Computed values

crystal; symmetry; system; functional; result
O2 Sr1 Zn1; R-3m; -2.4% (0001) biaxial strain; PBEsol; "E_strain 7.199 meV/atom; average in-plane stress (tensile positive) -2.366 GPa"
F4 Sb1 Tl1; C2; +2% (001) biaxial strain; r2SCAN; "E_strain 1.056 meV/atom; average in-plane stress (tensile positive) 0.433 GPa"
Al1 In2 N3; I-4m2; -0.75% (001) biaxial strain; PET-OMat-S (machine-learned potential); "E_strain 0.858 meV/atom; average in-plane stress (tensile positive) -1.320 GPa"
Al1 N5 Sc2 Y2; R3m; [1-100] axis strained uniaxially by +2%; PBEsol; "E_strain 4.053 meV/atom; uniaxial stress σ (positive in tension) 5.371 GPa"
La1 Lu1 O3; Pnma; +2% (001) biaxial strain; PBEsol; "E_strain 8.452 meV/atom; average in-plane stress (tensile positive) 4.599 GPa"
Se2 Tl1 Y1; P63/mmc; +1% (0001) biaxial strain; r2SCAN; "E_strain 1.476 meV/atom; average in-plane stress (tensile positive) 0.802 GPa"
Sr4Sb2O; I4mm; -1.2% biaxial strain in the (001) plane; PBEsol; "E_strain 2.553 meV/atom; average in-plane stress (tensile positive) -1.171 GPa"
monoclinic Ga2S3; Cc; +2.4% (001) biaxial strain; SevenNet-0 (machine-learned potential); "E_strain 3.567 meV/atom; average in-plane stress (tensile positive) 0.963 GPa"